First-principles data

compound & space group & method & absorptive part ε$_{2}$ of the interband dielectric function averaged from 800 to 2500 nm \\
\hline
VW$_{2}$Cr & P4/mmm, no. 123 & r2SCAN & 37 \\